crystal; case; theory; remark; result
transition state of the gas-phase protolysis Pt(CH3)3Cp + CH3OH → Pt(CH3O)(CH3)2Cp + CH4; singlet PES; ωB97X-D3(BJ); -; "incipient H–C bond distance 1.34 Å; Mayer bond order of the forming H-C bond 0.52"
OsO4 + HCHO → OsO2(HCOO)(OH) addition transition state in the gas phase; singlet PES; ωB97X-D3(BJ); -; "length of the H-C bond being cleaved 1.30 Å; MBO of the breaking H–C bond 0.55; incipient H–O bond distance 1.29 Å; Mayer bond order of the forming H-O bond 0.40; incipient C–O bond distance 2.03 Å; Mayer bond order of the forming C-O bond 0.28"
product complex of the gas-phase silylation Ru(C2H5)Cp(CO)2 + SiH4 → Ru(C2H5)(SiH3)(CO)2 + CpH; multiplicity = 1; ωB97X-D3(BJ); -; "hydrogen–carbon distance for the bond that the reaction forms 1.10 Å; H-C Mayer bond order (bond formed by the reaction) 0.96"
transition state of the gas-phase protolysis Ir(C2H4)2Cp + N2H4 → Ir(NH2NH)(C2H4)2 + CpH; singlet PES; ωB97X-D3(BJ); -; "incipient H–C bond distance 1.22 Å; Mayer bond order of the forming H-C bond 0.69"
reactant complex of the gas-phase reaction HfCpCl3 + B(OH)(OSiH3)2 → Hf(OB(OSiH3)2)Cl3 + CpH; "singlet; second reactant: a molecular model of boron's hydroxyl; surface modeled: silica"; ωB97X-D3(BJ); -; "hydrogen–carbon distance for the bond that the reaction forms 3.65 Å; H-C Mayer bond order (bond formed by the reaction) 0.00"
transition state of the gas-phase reaction Hf(CH3O)(MeCp)2(CH3) + cyclo[NHSiH2NHSiH2] → Hf(cyclo[NSiH2NHSiH2])(CH3O)(MeCp)2 + CH4; "singlet path; second reactant: a molecular model of a silazane ring of two Si; surface modeled: silicon nitride"; ωB97X-D3(BJ); -; "incipient H–C bond distance 1.48 Å; Mayer bond order of the forming H-C bond 0.40"
gas-phase protonolysis TS for Al(CH3)3 + CH3CH(CH3)OH → Al(CH3CH(CH3)O)(CH3)2 + CH4; singlet PES; ωB97X-D3(BJ); -; "incipient H–C bond distance 1.48 Å; Mayer bond order of the forming H-C bond 0.39"
transition state of the gas-phase protolysis Si(CH3)3(N(CH3)2) + HCl → SiCl(CH3)2(N(CH3)2) + CH4; singlet PES; ωB97X-D3(BJ); -; "incipient H–C bond distance 1.23 Å; Mayer bond order of the forming H-C bond 0.55"
the reactant complex of the gas-phase reaction Al(CH3)3 + SiH(OSiH3)3 → Al(Si(OSiH3)3)(CH3)2 + CH4; "singlet; second reactant: a molecular model of a hydride; surface modeled: silica"; ωB97X-D3(BJ); -; "hydrogen–carbon distance for the bond that the reaction forms 2.94 Å; H-C Mayer bond order (bond formed by the reaction) 0.00"
gas-phase conversion of Zn(C2H5)2 to Zn(C2H5)(SiH3) via silylation by SiH4 with release of C2H6; -; ωB97X-D3(BJ); -; "length of the newly formed H–C bond in the second product 1.10 Å; Mayer bond order of the second product's new hydrogen–carbon bond 0.98"
reactant complex (RC) for the addition reaction MoO2Cl2 + HCHO → Mo(HCOO)(OH)Cl2 in the gas phase; multiplicity = 1; ωB97X-D3(BJ); -; "length of the H–C bond that is cleaved in the reaction 1.11 Å; Mayer bond order of the H–C bond broken in the reaction 0.93; hydrogen–oxygen distance for the bond that the reaction forms 2.44 Å; H-O Mayer bond order (bond formed by the reaction) 0.00; carbon–oxygen distance for the bond that the reaction forms 4.99 Å; C-O Mayer bond order (bond formed by the reaction) 0.00"
transition state of the gas-phase protolysis IrCp(CO)2 + HCOOH → Ir(HCOO)(CO)2 + CpH; singlet PES; ωB97X-D3(BJ); -; "incipient H–C bond distance 1.43 Å; Mayer bond order of the forming H-C bond 0.45"
transition state of the gas-phase protolysis WH2Cp2 + HI → WH2CpI + CpH; singlet PES; ωB97X-D3(BJ); -; "incipient H–C bond distance 1.14 Å; Mayer bond order of the forming H-C bond 0.80"
homogeneous gas reaction RuO4 + CH3OH → RuO2(OHCH2O)(OH) (addition route); -; ωB97X-D3(BJ); -; "r_H–C (broken bond, product geometry) 3.59 Å; BO_Mayer(H–C) of the broken bond in the product 0.00; product H-O bond length (bond formed by the reaction) 0.97 Å; Mayer bond order (MBO) of the newly formed H–O bond in the product 0.94; product C-O bond length (bond formed by the reaction) 1.42 Å; Mayer bond order (MBO) of the newly formed C–O bond in the product 0.90"
the transition state of the gas-phase protolysis RhCp(CO)2 + N2H4 → Rh(NH2NH)(CO)2 + CpH; singlet path; ωB97X-D3(BJ); -; "incipient H–C bond distance 1.16 Å; Mayer bond order of the forming H-C bond 0.76"
intermediate of the gas-phase protolysis Ru(EtCp)(dmpd) + HI → Ru(EtCp)I + Hdmpd; "singlet, whose only reacting bonds are the old Ru-C and the new H-C; Hdmpd: 2,4-dimethyl-1,3-pentadiene, dmpd: 2,4-dimethylpentadienyl"; ωB97X-D3(BJ); -; "hydrogen–carbon distance for the bond that the reaction forms 1.21 Å; H-C Mayer bond order (bond formed by the reaction) 0.64"
an intermediate of the gas-phase addition MoO2F2 + HCHO → Mo(HCOO)(OH)F2; singlet, whose only reacting bonds are the old H-C and the new C-O; ωB97X-D3(BJ); -; "length of the H–C bond that is cleaved in the reaction 1.10 Å; Mayer bond order of the H–C bond broken in the reaction 0.93; hydrogen–oxygen distance for the bond that the reaction forms 3.65 Å; H-O Mayer bond order (bond formed by the reaction) 0.00; carbon–oxygen distance for the bond that the reaction forms 1.41 Å; C-O Mayer bond order (bond formed by the reaction) 0.87"
reactant complex of the gas-phase reaction Hf(CH3)2Cp2 + HOSiH2OSiH2OH → Hf(OSiH2OSiH2OH)(CH3)2Cp + CpH; "singlet; second reactant: a molecular model of a pair of neighbouring silanols; surface modeled: silica"; ωB97X-D3(BJ); -; "hydrogen–carbon distance for the bond that the reaction forms 3.71 Å; H-C Mayer bond order (bond formed by the reaction) 0.00"
the product complex of the gas-phase protolysis Ru(dmpd)2 + HCl → Ru(dmpd)Cl + Hdmpd; "singlet; Hdmpd: 2,4-dimethyl-1,3-pentadiene, dmpd: 2,4-dimethylpentadienyl"; ωB97X-D3(BJ); -; "hydrogen–carbon distance for the bond that the reaction forms 1.10 Å; H-C Mayer bond order (bond formed by the reaction) 0.95"
the transition state of the gas-phase reaction HfCpCl3 + B(OH)(OSiH3)2 → Hf(OB(OSiH3)2)Cl3 + CpH; "singlet path; second reactant: a molecular model of boron's hydroxyl; surface modeled: silica"; ωB97X-D3(BJ); another of the model's groups binds in the highest saddle, which may lie too low; "incipient H–C bond distance 1.45 Å; Mayer bond order of the forming H-C bond 0.42"
MoO2Br2 + HCHO → Mo(HCOO)(OH)Br2 addition transition state in the gas phase; triplet pathway, step 2 of 2; ωB97X-D3(BJ); -; "length of the H–C bond that is cleaved in the reaction 1.34 Å; Mayer bond order of the H–C bond broken in the reaction 0.52; hydrogen–oxygen distance for the bond that the reaction forms 1.38 Å; H-O Mayer bond order (bond formed by the reaction) 0.30; carbon–oxygen distance for the bond that the reaction forms 1.42 Å; C-O Mayer bond order (bond formed by the reaction) 0.83"
the transition state of the gas-phase protolysis Si(CH3)3(N(CH3)2) + CH3OH → Si(CH3)2(N(CH3)2)(OCH3) + CH4; singlet path; ωB97X-D3(BJ); -; "incipient H–C bond distance 1.48 Å; Mayer bond order of the forming H-C bond 0.38"
transition state of the gas-phase protolysis NiCp2 + HCl → NiCpCl + CpH; along the triplet reaction path; ωB97X-D3(BJ); -; "incipient H–C bond distance 1.58 Å; Mayer bond order of the forming H-C bond 0.26"
product complex of the gas-phase silylation TiCpCl3 + SiH4 → Ti(SiH3)Cl3 + CpH; multiplicity = 1; ωB97X-D3(BJ); -; "hydrogen–carbon distance for the bond that the reaction forms 1.10 Å; H-C Mayer bond order (bond formed by the reaction) 0.91"